DFT results

DFT-PBEsol gives Ti5Te8 (space group #12) a volume of 24.5 Å³/atom.